{"formula": "Nb₃As(221) slab", "sg": "Pm-3n", "xc": "r2SCAN", "surface energy per unit area [J m⁻²]": 2.03}
{"formula": "Ca₃Ga₃TaSi₂O₁₄(10-10) slab", "sg": "P321", "xc": "r2SCAN", "surface energy per unit area [J m⁻²]": 1.03}
{"formula": "YPt₂B(10-10) slab", "sg": "P6₂22", "xc": "r2SCAN", "surface energy per unit area [J m⁻²]": 1.83}
{"formula": "TaVW(110) slab", "sg": "P4/nmm", "xc": "r2SCAN", "surface energy per unit area [J m⁻²]": 2.81}
{"formula": "LiPd6Pb", "sg": "Fm-3m", "case": "(331) surface", "xc": "r2SCAN", "surface energy per unit area [J m⁻²]": 1.33}
{"formula": "BeB2C2", "sg": "Pmmn", "case": "(010) surface", "xc": "r2SCAN", "surface energy per unit area [J m⁻²]": 1.02}
{"formula": "La₇InTa₈O₈N₁₆(010) slab", "sg": "Cm", "xc": "r2SCAN", "surface energy per unit area [J m⁻²]": 1.43}
{"formula": "Fe₂Al(11-2) slab", "sg": "C2/m", "xc": "r2SCAN", "surface energy per unit area [J m⁻²]": 2.07}
{"formula": "Zr₃O(11-20) slab", "sg": "R-3c", "xc": "r²SCAN+rVV10", "surface energy per unit area [J m⁻²]": 2.15}
{"formula": "BeZnSi₂As₄(110) slab", "sg": "I-4", "xc": "r²SCAN+rVV10", "surface energy per unit area [J m⁻²]": 1.02}
{"formula": "Sn₄Sb₂P(10-17) slab", "sg": "R-3m", "xc": "r²SCAN+rVV10", "surface energy per unit area [J m⁻²]": 0.53}
{"formula": "YCuSi₂(131) slab", "sg": "Cmcm", "xc": "r2SCAN", "surface energy per unit area [J m⁻²]": 0.99}
{"formula": "Ac₄AsTe₃(010) slab", "sg": "Cmmm", "xc": "r2SCAN", "surface energy per unit area [J m⁻²]": 0.51}
{"formula": "MnPSe3", "sg": "C2/m", "case": "(001) surface", "xc": "r²SCAN+rVV10", "surface energy per unit area [J m⁻²]": 0.14}
{"formula": "NaIn₂PSe₂(116) slab", "sg": "I-4m2", "xc": "r²SCAN+rVV10", "surface energy per unit area [J m⁻²]": 0.58}
{"formula": "V₂AlN(10-11) slab", "sg": "P6₃/mmc", "xc": "r2SCAN", "surface energy per unit area [J m⁻²]": 2.06}